Computed values

| Formula | Symmetry | Theory | Remark | Result | experimental value |
|---|---|---|---|---|---|
| Fe₄YB | P6/mmm | r2SCAN | - | magnetic moment 1.4 μB per atom | - |
| CoYSr₂O₅ | Pbcm | r²SCAN+U | - | largest atomic moment 2.75 μB; magnetisation 0.00 T; lead of parallel spins over the best other order -11 meV per magnetic atom | - |
| Hf₂Te | P-3m1 | r²SCAN+D4 | - | formation energy -0.4 eV per atom | - |
| (111)-oriented BNO₄ surface | P2₁/c | r²SCAN+rVV10 | perhaps lowered by a distortion | surface energy 0.4 J/m² | - |
| YCrMoN4 | P-1 | r2SCAN | - | density 5.05 g/cm³; energy above competing phases 137 meV/atom; cohesive energy 5.53 eV/atom | - |
| PtRh₂Zr | P4/mmm | r2SCAN | - | volume 15 Å³ per atom | - |
| Ti₂CoN₂ | P4/nmm | r2SCAN | - | volume 10 Å³ per atom | - |
| MoP₂S₂ | P6₃/mmc | r²SCAN+rVV10 | - | formation energy -0.6 eV per atom | - |
| CoFe₃Ge₄ | R3 | r2SCAN | - | volume 13 Å³ per atom | - |
| Ti3NbP5 | P21/m | r²SCAN+rVV10 | - | formation energy -1.1 eV per atom | - |
| TiMn₂O₆ | P2₁ | r²SCAN+U | not an altermagnet | spin polarisation of a current along its best direction 0.00 %; largest altermagnetic splitting 0.00 eV; mean altermagnetic splitting 0.000 eV | - |
| ThN | P63/mmc | r2SCAN | - | bulk modulus 156 GPa | ThN (NaCl-type, Fm-3m): bulk modulus 175 GPa (synchrotron XRD) |